Simulation summary

1. Pb₄TeSe₃, two-dimensional (2D) nanosheet: rev-vdW-DF2 (remark: doubtful) EA 3.37 eV
2. AlGa₂PAs₂ (Imm2, #44), (100) surface plane, 8.0 Å film: r2SCAN calculated lowest direct bandgap 1.646 eV
3. GdCl3 (P63/m), (0001) surface, 8.1 Å film: revPBE largest atomic spin magnetic moment 6.929 μB
4. LaY3O6 (P3m1), neutral Y vacancy (site 2 of 3), 30-atom cell, from the pure elements: r2SCAN+rVV10 formation enthalpy 14.32 eV
5. B27 titanium monosilicide, (001) surface plane, 5.0 Å film: PBE E_vac − E_F 4.30 eV
6. CsKBr2 (R-3m): PBE formation energy -1.84 eV atom⁻¹
7. HfMoN₂O₂ (C2/m, #12), (110) surface plane, 7.5 Å film: r2SCAN (remark: doubtful: the cells may differ in a second way, such as a distortion that only some of them made, so their differences needn't come from the stated change) calculated lowest direct bandgap 2.137 eV
8. HfRh₃ (Pm3̄m, #221): r2SCAN+SOC D(E) averaged from about 0.4 eV below to about 0.4 eV above E_F 0.852 states/eV per atom
9. LiCa2Ag3 (P-3m1): PET-OMat-S (machine-learned potential) formation energy -0.25 eV atom⁻¹
10. manganese(II) selenate (MnSeO₄) (Cmcm, #63), neutral point defect Mn_Se, 36-atom cell: PBEsol (remark: not the ground state) average outward displacement of the defect's nearest neighbors 0.034 Å, maximum displacement of a host atom from its unrelaxed position 0.114 Å
11. W₄Se₇Te (P3m1, #156), neutral point defect Seᵢ, 36-atom cell: rev-vdW-DF2 calculated maximum gap around the Fermi energy 0.567 eV, calculated gap between the highest occupied and lowest unoccupied levels 0.567 eV
12. In₆PSb₅ (P3̄m1, #164): r2SCAN cell length a 4.188 Å, cell length c 21.30 Å
13. ThCu₂ (P6/mmm, #191), neutral point defect V_Th, 36-atom cell: PBEsol D(E) averaged from about 0.4 eV below to about 0.4 eV above E_F 0.716 states/eV per atom
14. W₂S₃Se (C2/m, #12), point defect Bi_W (next to 4 S and 2 Se), 1 in 8: PBE+D3(BJ) substitution energy E_sub 5.98 eV
15. TiGeSi (Fdd2, #43), (100) surface plane, 3.7 Å film: PBE D(E) averaged from about 0.2 eV below to about 0.2 eV above E_F 0.610 states/eV per atom
16. HfTiSi2 (P21/m), (010) surface, 7.4 Å film: revPBE D(E) averaged from about 0.2 eV below to about 0.2 eV above E_F 0.582 states/eV per atom
17. elemental tin (Sn) (I4/mmm, #139): MACE-MPA-0 (machine-learned potential) bulk modulus 34 GPa; vs measured: Sn (I41/amd): bulk modulus 54.2 GPa
18. KSn2AsBr2 (P-6m2), (11-20) surface, 6.3 Å film: PBEsol EA 4.18 eV
19. Ir2PdNiSi4 (Pm): PBEsol D(E) averaged from about 0.4 eV below to about 0.4 eV above E_F 0.262 states/eV per atom
20. Ag₄Zn₂Si₂S₇O (P1, #1): r2SCAN enthalpy of mixing ΔH_mix from the Pc end members Ag₂ZnSiO₄ and Ag₂ZnSiS₄ 17.33 meV/atom
21. TiMoCo (Ima2, #46), (010) surface plane, 5.8 Å film: LDA E_vac − E_F 3.38 eV
22. Nb₂CuAl (Pmmm, #47), neutral point defect Nb_Al, 32-atom cell: AM05 D(E) averaged from about 0.4 eV below to about 0.4 eV above E_F 0.653 states/eV per atom
23. lithium indium ditelluride (LiInTe₂) (P3m1, #156): PET-MAD-S 1.6 (machine-learned potential) formation energy -0.73 eV atom⁻¹
24. InGaAl₂AsSb₃ (Pm, #6): PBEsol bulk modulus 53 GPa